Within SCAN, wurtzite-derived Zn2PN3 is found to have an E_form of -0.54 eV per atom.
gold was studied in optB86b-vdW, where its c33 equals 172 GPa, its c44 equals 31.2 GPa and its c66 equals 31.2 GPa. In the lab, it shows a C44 of 42 GPa (cubic, single crystal, 296.5 K).